Computed values

monoclinic Sn₃Si₄C₃ (Cm, monoclinic), neutral Sn vacancy (V_Sn) (site 1 of 3), 30-atom cell, from the pure elements; r2SCAN (remark: doubtful: a label or description may not fit the structure that was computed); defect formation energy -1.20 eV